Computed values

reaction Ni(dmap)2(g) + 2 AlH(CH3)2(g) → Ni(s) + 2 Al(dmap)(CH3)2(g) + H2(g), dmap: 1-dimethylamino-2-propoxide by ωB97M-V with measured sublimation enthalpies (remark: this method missed its lab check) → reaction enthalpy at 298 K -5.34 eV